Task: estimate the optB88-vdW//rev-vdW-DF2 result for the reaction CH3C(O)2CHC(CH3)O* → acac* + O* on Ru(10-15) (acac: acetylacetonate) (remark: not checked against measurements).
Answer: ΔE_rxn (species adsorbed separately) -0.97 eV

Task: estimate the optB88-vdW//rev-vdW-DF2 result for CHCC* + O* -> CCC* + OH* on Mo (111) (remark: not checked against measurements).
Answer: ΔE_rxn (species adsorbed separately) 1.16 eV